DFT results

MgGaAlSe2Te2 in P1, Br substituting for Se (site 1 of 2), 1 in 10; r²SCAN; substitution energy E_sub: 0.89 eV
monoclinic Lu2Si2O7 in C2/m, Hf replacing Lu, 1 in every 6 substituted; vdW-DF-cx (remark: doubtful: it includes the strain energy of another functional's geometry); substitution energy E_sub: 2.61 eV
Sr2MnTe2F2 in P-4m2, Cr substituting for Mn, 1 in 4; HSE06 (remark: doubtful: it includes the strain energy of another functional's geometry); substitution energy E_sub: 1.26 eV
monoclinic Mo4W3HfN8 in Pm, O replacing N (site 2 of 8), 1 in every 16 substituted; r²SCAN; substitution energy E_sub: -1.52 eV
Cd3ZnSe4 in P-43m, Al substituting for Zn, 1 in 4; PBEsol; substitution energy E_sub: 0.34 eV
cubic Mn2TiGe in Fm-3m, Mg replacing Ti, 1 in every 8 substituted; PBEsol; substitution energy E_sub: 2.37 eV
trigonal ZnFe2Ba3O9 in P-3m1, K replacing Ba (site 1 of 2), 1 in every 6 substituted; r²SCAN (remark: doubtful: two programs disagree under PBEsol); substitution energy E_sub: 4.73 eV
triclinic Ga5In4Zn in P1, Cd replacing Ga (site 1 of 5), 1 in every 15 substituted; HSE06; substitution energy E_sub: 0.21 eV
monoclinic ordered Mg0.4Cd0.6S0.6Te0.4 in Cm, Sb replacing S (site 2 of 3), 1 in every 9 substituted; LDA (remark: doubtful: it includes the strain energy of another functional's geometry); substitution energy E_sub: 2.13 eV
L11 CuPt, Ga replacing Cu, 1 in every 16 substituted; PET-MAD-S 1.6 (machine-learned potential); substitution energy E_sub: -1.00 eV
2H-TaSe2, O replacing Se, 1 in every 16 substituted; SevenNet-l3i5 (machine-learned potential) (remark: doubtful: it includes the strain energy of another functional's geometry); substitution energy E_sub: -2.19 eV
monoclinic NiZr2Si2 in C2/m, Sb replacing Si (4-fold site), 1 in every 12 substituted; BEEF-vdW (remark: doubtful: it includes the strain energy of another functional's geometry); substitution energy E_sub: 1.33 eV